compound & system & theory & remark & result \\
\hline
H2S adsorbed on Si(111), with one OH on each top Si atom & coverage 0.87 per nm², intact & CCSD(T)-corrected RPA+rSE//r2SCAN+rVV10 & not checked against measurements; an idealized termination & energy of adsorption, negative when adsorption is favorable -0.38 eV \\
SiF4 adsorbed on bare α-Al2O3(0001) & coverage 0.73 per nm², intact & rev-vdW-DF2//r2SCAN+rVV10 & not checked against measurements; partly dissociated, with a bond stretched by over 18%; a bond of the surface opens & energy of adsorption, negative when adsorption is favorable -2.01 eV \\
SiHMe3 adsorbed on bare InP(110) & coverage 0.68 × 10¹⁴ cm⁻², molecular state & rev-vdW-DF2//r2SCAN+rVV10 & the same calculation in r2SCAN+rVV10 missed its lab check & energy of adsorption, negative when adsorption is favorable -0.60 eV \\
adsorbed XeF$_2$ on alpha-quartz SiO$_2$(0001), 9.7 geminal SiOH/nm² & coverage 0.70 × 10¹⁴ cm⁻², molecular state & ωB97M-V//r2SCAN+rVV10 & the same calculation in r2SCAN+rVV10 missed its lab check & energy of adsorption, negative when adsorption is favorable -0.36 eV \\
ZnMe2 adsorbed on bare anatase TiO2(101) & coverage 0.86 × 10¹⁴ cm⁻², molecular state & HSE06-D3//r2SCAN+rVV10 & not checked against measurements & energy of adsorption, negative when adsorption is favorable -0.86 eV \\
AlCl₃ adsorbed on an amorphous HfO₂ surface carrying 6.7 F per nm² & intact molecule, surface coverage 0.84 nm^-2 & RPA@PBEsol//r2SCAN+rVV10 & not checked against measurements; one small patch, and a learned potential made the glass; counts from the monomer, though the vapour can be largely dimers; the surface is metastable, as it has a lower form & energy of adsorption, negative when adsorption is favorable -2.11 eV \\
BI$_3$ adsorbed on the Mo(110) surface precovered with 23.2 × 10^14 B atoms/cm² & surface cell area 1.12 nm² & RPBE//rev-vdW-DF2 & the same calculation in rev-vdW-DF2 missed its lab check on clean surfaces; an adsorbed state may be short-lived & E$_{ad}$ (negative = bound) -0.19 eV \\
PF$_3$ adsorbed on the Ru(0001) surface precovered with 9.8 × 10^14 O atoms/cm² & surface cell area 1.02 nm² & r2SCAN+rVV10//rev-vdW-DF2 & the same calculation in rev-vdW-DF2 missed its lab check on clean surfaces & E$_{ad}$ (negative = bound) -1.90 eV; change in adsorbate binding energy from the clean surface (positive = weakened, negative = strengthened) 0.35 eV \\